Simulation summary

otherwise clean GaAs(111)A-2×2, reaction H* + H* → H2(g) (recombinative desorption) at two bonded surface atoms (Ga-H and As-H), 1.66 nm² cell by RPBE//r2SCAN+rVV10 (remark: not checked against measurements) → energy of reaction to the separated products -0.45 eV, reaction energy ΔE before by-product desorption, products adsorbed -0.41 eV, E_des (product) -0.04 eV
reaction Al(CH3CH(CH2)CH3)2(acac)* → Al(CH3CH(CH2)CH3)(acac)* + CH3CH(CH2)CH3* on Al-terminated RuAl(100), acac: acetylacetonate by optB88-vdW//rev-vdW-DF2 (remark: this method puts whole depositions too far uphill) → ΔE_rxn (species adsorbed separately) -0.10 eV
bare W(110) surface, reaction RuCp2 → Ru(C5H5)* + C5H5* (RuCp2 = bis(cyclopentadienyl)ruthenium), 1.13 nm² cell by rev-vdW-DF2//r2SCAN+rVV10 (remark: not checked against measurements) → E(adsorbed products) − E(separated reactants) -4.39 eV
reaction Mo(EtCp)2* + H* → Mo(EtCp)* + EtCpH* on Mo(110), EtCpH: 1-ethylcyclopentadiene by RPBE//rev-vdW-DF2 (remark: this method puts whole depositions too far uphill) → ΔE_rxn (species adsorbed separately) 0.98 eV
amorphous AlOF, ligand transfer F* + Hacac → acac* + HF, which hands acac to a top Al atom (originally bonded to 4 F and 2 O), 1.39 nm² cell by ωB97M-V//r2SCAN+rVV10 (remark: not checked against measurements; one site of one small amorphous model; other bonds change too; the starting site has a lower form) → ΔE_rxn (separated reactants → adsorbed products, before desorption) 0.49 eV
the reaction HN(CH3)2* → N(CH3)2* + H* on Ni-terminated δ-Ni2Si(100) (axes b < a < c) by optB88-vdW//rev-vdW-DF2 (remark: not checked against measurements) → ΔE_rxn (species adsorbed separately) 0.35 eV
bare C54 TiSi2(001) surface, reaction MoO2Br2 → MoOBr2* + O*, 1.57 nm² cell by r2SCAN+rVV10 (remark: not checked against measurements; other bonds change too; the slab has a lower form) → E(adsorbed products) − E(separated reactants) -5.80 eV
elementary step MoO2Br2(ads) + H(ads) → MoO2Br(ads) + HBr(ads) on the Si-terminated (110) surface of Mo3Si by r2SCAN+rVV10//rev-vdW-DF2 (remark: this method puts whole depositions too far uphill) → ΔE_rxn (species adsorbed separately) 1.11 eV